gaseous ZrCl3⁻ (singlet, anion of: zirconium trichloride) was studied in ωB97X-D3(BJ) (remark: a ground state's spin is unsure), where its Zr–Cl interatomic distance (central atom to ligand) equals 2.400 Å, its smallest Cl–Zr–Cl bond angle equals 118 deg and its θ_max(Cl–Zr–Cl) equals 122 deg.
Within ωB97X-D3(BJ), gaseous ZrCl3(acac)⁺ (doublet, cation of: (acetylacetonato)trichlorozirconium) is found to have a Zr–Cl interatomic distance (central atom to ligand) of 2.296 Å, a shortest Zr–O bond length (central atom to ligand) of 2.201 Å, a maximum Zr–O distance (central atom to ligand) of 2.275 Å, a smallest Cl–Zr–Cl bond angle of 103 deg, a θ_max(Cl–Zr–Cl) of 116 deg and a smallest ∠(Cl–Zr–O) of 86 deg.
Within ωB97X-D3(BJ), the insertion channel of the gas-phase SiF₂ + ZrCl₄ reaction leading to Zr(SiClF₂)Cl₃ (remark: the bond is only partly broken in the product) is found to have a Zr–Cl distance in the product (broken bond) of 2.69 Å, a Zr–Cl Mayer bond order in the product (broken bond) of 0.43, a new Zr–Si bond length in the product of 2.65 Å, a MBO(Zr–Si) for the new bond in the product of 0.85, a new Si–Cl bond length in the product of 2.18 Å and a MBO(Si–Cl) for the new bond in the product of 0.86.
Within ωB97X-D3(BJ), gaseous ZrCl3(NEt2)⁺ (doublet, cation of: trichloro(diethylamido)zirconium) is found to have a Zr–Cl interatomic distance (central atom to ligand) of 2.287 Å, a Zr–N interatomic distance of 2.214 Å, a smallest Cl–Zr–Cl bond angle of 110 deg, a θ_max(Cl–Zr–Cl) of 115 deg, a smallest ∠(Cl–Zr–N) of 102 deg and a maximum Cl–Zr–N valence angle of 109 deg.
gaseous ZrCl3(NSi2H6)⁺ (doublet, cation of: trichloro(disilylamido)zirconium) was studied in ωB97X-D3(BJ), where its Zr–Cl interatomic distance (central atom to ligand) equals 2.289 Å, its Zr–N interatomic distance equals 2.168 Å, its smallest Cl–Zr–Cl bond angle equals 115 deg, its θ_max(Cl–Zr–Cl) equals 116 deg, its smallest ∠(Cl–Zr–N) equals 102 deg and its maximum Cl–Zr–N valence angle equals 103 deg.
Within ωB97X-D3(BJ), gaseous ZrCl(OEt) (name: chloro(ethoxo)zirconium) (remark: a ground state's spin is unsure) is found to have a Zr–Cl interatomic distance of 2.384 Å, a Zr–O interatomic distance of 1.909 Å and a θ(Cl–Zr–O) of 142 deg.
the reactant complex of the gas-phase abstraction ZrCl4 + CH3 → ZrCl3 + CH3Cl (doublet) was studied in ωB97X-D3(BJ), where its Zr–Cl distance (bond broken in the reaction) equals 2.33 Å, its MBO of the Zr–Cl bond that breaks in the reaction equals 1.10, its C–Cl separation for the bond created by the reaction equals 3.30 Å and its C-Cl Mayer bond order (bond formed by the reaction) equals 0.00.
gaseous ZrCl2(OMe) (name: dichloro(methoxo)zirconium) was studied in ωB97X-D3(BJ), where its Zr–Cl interatomic distance (central atom to ligand) equals 2.359 Å, its Zr–O interatomic distance equals 1.887 Å, its angle Cl-Zr-Cl equals 123 deg and its θ(Cl–Zr–O) equals 118 deg.
the ligand redistribution ZrCl₄(g) + SiH₂I₂(g) → ZrCl₃I(g) + SiH₂ClI(g) was studied in ωB97X-D3(BJ), where its length of the reacting Zr–Cl bond in the first reactant equals 2.31 Å, its Zr–Cl Mayer bond order in the first reactant (reacting bond) equals 1.12, its atomic charge of Zr in the first reactant from Hirshfeld population analysis equals 0.63 e, its reacting Si-I bond distance in reactant 2 equals 2.41 Å, its Mayer bond index for the Si-I bond that reacts in the second reactant equals 1.18 and its Hirshfeld charge of the silicon atom in the second reactant equals 0.24 e.
Within ωB97X-D3(BJ), the transition state of the gas-phase ligand exchange ZrCl4 + SiH3N(CH3)2 → Zr(N(CH3)2)Cl3 + SiH3Cl (singlet path) is found to have a breaking zirconium–chlorine bond distance of 2.70 Å, a Mayer bond index of the breaking Zr···Cl bond of 0.39, a breaking silicon–nitrogen bond distance of 2.31 Å, a Mayer bond index of the breaking Si···N bond of 0.34, a r_Zr–N (forming bond) of 2.08 Å and a Zr–N Mayer bond order (forming bond) of 0.76.
gaseous ZrCl(OH)2⁻ (singlet, anion of: chlorodihydroxozirconium) was studied in ωB97X-D3(BJ), where its Zr–Cl interatomic distance equals 2.433 Å, its Zr–O interatomic distance (central atom to ligand) equals 1.986 Å, its θ(Cl–Zr–O) equals 121 deg and its angle O-Zr-O equals 117 deg.
an intermediate complex in the ligand exchange ZrCl₄ + BH₃ → ZrHCl₃ + BH₂Cl in the gas phase (singlet state, after bond formation but before bond cleavage) was studied in ωB97X-D3(BJ), where its Zr–Cl distance (bond broken in the reaction) equals 2.56 Å, its MBO of the Zr–Cl bond that breaks in the reaction equals 0.51, its B–H distance (bond broken in the reaction) equals 1.24 Å, its MBO of the B–H bond that breaks in the reaction equals 0.74, its Zr–H separation for the bond created by the reaction equals 2.17 Å and its Zr-H Mayer bond order (bond formed by the reaction) equals 0.22.